According to strained cells' levels (r2SCAN, without spin-orbit coupling), cubic Ca$_{6}$Sn$_{2}$NF (Fm-3m, no. 225) has a deformation potential E$_{def}$ of the valence band of 3.9 eV.
According to strained cells' levels (r2SCAN, without spin-orbit coupling), monoclinic AgIn(SeO$_{4}$)$_{2}$ (C2/m, no. 12) has a deformation potential E$_{def}$ of the valence band of 4.4 eV.